Crystal	Space group	Method	Mean interatomic distance between indium and its 5 nearest neighbouring atoms [Å]
Pd2Au4In5Sn3	P1	PBEsol	2.793